NaCdP in P6$_3$/mmc / PET-OMAD-S (machine-learned potential) (remark: without LO-TO splitting) / top optical phonon: 282 cm⁻¹
CaZn$_2$In in P4/mmm / HSE06 / elastic constant C33: 64.33 GPa / elastic constant C44: 32.37 GPa / Poisson's ratio (Hill average): 0.236 / longitudinal speed of sound in a polycrystal: 3.791 km/s / transverse speed of sound in a polycrystal: 2.229 km/s / elastic Debye temperature: 261.2 K
NbAuLi in Cmme, under 12 GPa / PBEsol / volume: 14.2 Å³ per atom
LaHfNbO$_6$ in P-31c, biaxially strained by -1% in the (0001) plane / SevenNet-l3i5+D3(BJ) (machine-learned potential) / energy relative to the unstrained cell: 2.412 meV/atom / mean in-plane stress, positive in tension: -2.699 GPa
ordered Ge$_{0.6}$Si$_{0.4}$ in R-3m, biaxially strained by +4.5% in the (0001) plane / PET-OMAD-S (machine-learned potential) (remark: without LO-TO splitting) / top optical phonon: 420 cm⁻¹
Mo2Cu in I4/mmm / HSE06 / calculated band gap: 0.00 eV
rhombohedral indium monoselenide / rev-vdW-DF2 / volume: 29.9 Å³ per atom
Pb$_5$Sn$_2$S$_5$Se$_2$ in R3m / MACE-MPA-0 (machine-learned potential) / lowest optical phonon at the zone centre (negative if imaginary): 18.86 cm⁻¹